Computed values

crystal, symmetry, system, method, formation energy [eV/atom]
ZrTi3N3, Cm, -, PBEsol, -1.73
Rb2LiGaF6, Fm-3m, -, r2SCAN, -3.09
orthorhombic Li2SrSiTe4, Pnma, -, r2SCAN+rVV10, -0.93
rhombohedral Hg3Cd3Zn2S8, R3m, -, r2SCAN+rVV10, -0.60
orthorhombic Zr3N4, -, -, HSE06, -1.69
Lu2Th3Sn3B, P63/mcm, -, r2SCAN, -0.67
Mg2B2O, R-3m, -, r2SCAN, -1.25
orthorhombic Sc3InO2, Pmmn, -, r2SCAN, -2.30
Bi2OS2, P4/nmm, -, HSE06+D3, -0.71
orthorhombic Lu2CrSbO7, Imma, -, r2SCAN+U, -2.92
rhombohedral BiRuF6, R-3, -, r2SCAN, -2.16
monoclinic KScSiS4, C2/m, -, HSEsol, -1.48
BiInS2, Pnma, no spin, r2SCAN+rVV10, -0.46
rhombohedral Zr3B2C2, R-3m, -, PBEsol, -0.96
tetragonal K2US4, I4/mmm, -, r2SCAN, -1.48
ζ-Nb4C3, -, -, r2SCAN, -0.65
orthorhombic Ta3W2B, Cmcm, -, r2SCAN, -0.34
orthorhombic Mg3CdO4, Pmn21, -, HSE06, -2.28
rhombohedral Mg4HgS5, R3m, -, r2SCAN, -1.35
orthorhombic HF, Cmc21, -, r2SCAN+rVV10, -1.69
cubic Li2CuAl, F-43m, -, PBEsol, -0.17
tetragonal Hg2SiSe4, I-4, -, r2SCAN+rVV10, -0.37
tetragonal Li5Cd4SnSb3, P-42m, -, r2SCAN, -0.43
trigonal Cu11Zn3GeS15, P31m, -, r2SCAN, -0.44